Calculated properties

Calculations on half-Heusler HfIrBi (space group F-43m) with r²SCAN+rVV10 yield a ρ of 14.73 g cm⁻³, a ΔE vs. competing phases of -4 meV atom⁻¹, a cohesive energy E$_{c}$ of 6.31 eV/atom and a density of states at the Fermi level of 0.00 per eV per atom.
Calculations on ScIn$_{5}$O$_{8}$ (space group R$\bar{3}$m) with r²SCAN+rVV10 yield a ρ of 6.48 g cm⁻³, a ΔE vs. competing phases of 135 meV atom⁻¹ and a cohesive energy E$_{c}$ of 4.92 eV/atom.
Calculations on LiFeAs (lithium iron arsenide) (space group P4/nmm) with DFT (r2SCAN) yield a ρ of 4.84 g cm⁻³, a cohesive energy E$_{c}$ of 3.53 eV/atom and a density of states at the Fermi level of 0.073 per eV per atom.
Calculations on BeSiSe$_{3}$ (space group Cm) with DFT (r2SCAN) yield a ρ of 4.14 g cm⁻³, a ΔE vs. competing phases of 98 meV atom⁻¹ and a cohesive energy E$_{c}$ of 3.80 eV/atom.
Calculations on Zr$_{5}$Zn$_{2}$ (space group I4/mmm) with DFT (r2SCAN) yield a ρ of 6.70 g cm⁻³, a ΔE vs. competing phases of 25 meV atom⁻¹, a cohesive energy E$_{c}$ of 4.63 eV/atom and a density of states at the Fermi level of 1.02 per eV per atom.
With r²SCAN+U, we obtain for double perovskite Tl$_{2}$NiMnO$_{6}$ a ρ of 9.34 g cm⁻³ and a ΔE vs. competing phases of 25 meV atom⁻¹.
Calculations on Cs$_{3}$RbAuCl$_{3}$ (space group Pm$\bar{3}$m) with DFT (r2SCAN) yield a ρ of 3.82 g cm⁻³ and a ΔE vs. competing phases of 33 meV atom⁻¹.
With DFT (r2SCAN), we obtain for TcIrSi3 (space group Pna21) a ρ of 8.88 g cm⁻³, a ΔE vs. competing phases of 30 meV atom⁻¹ and a cohesive energy E$_{c}$ of 6.08 eV/atom.
Calculations on PtPS (space group Pbcn) with DFT (r2SCAN) yield a ρ of 7.39 g cm⁻³, a ΔE vs. competing phases of -9 meV atom⁻¹ and a cohesive energy E$_{c}$ of 4.64 eV/atom.
Calculations on CaMg3Co2H12 (space group P-4m2) with DFT (r2SCAN) yield a ρ of 2.94 g cm⁻³, a ΔE vs. competing phases of 46 meV atom⁻¹, a cohesive energy E$_{c}$ of 2.79 eV/atom and a density of states at the Fermi level of 0.12 per eV per atom.
Calculations on RuPt2 (space group P63/mmc) with DFT (r2SCAN) yield a ρ of 18.48 g cm⁻³, a ΔE vs. competing phases of 70 meV atom⁻¹, a cohesive energy E$_{c}$ of 5.84 eV/atom and a density of states at the Fermi level of 1.28 per eV per atom.
With DFT (r2SCAN), we obtain for K$_{3}$AlO$_{3}$ (space group C2/m) a ρ of 2.66 g cm⁻³, a ΔE vs. competing phases of -20 meV atom⁻¹ and a cohesive energy E$_{c}$ of 4.27 eV/atom.